DFT results

[r2SCAN+rVV10] SnInAg₂S₄ in Pmn2₁, orthorhombic: ρλ product along the least favorable axis = 748 ×10⁻¹⁶ Ω m²